{"compound": "Cu9Mg8Fe3Sb4O27", "space_group": "P1, No. 1", "method": "r²SCAN+U", "modulus of rigidity (G) [GPa]": 53, "Young's modulus (Y) [GPa]": 141}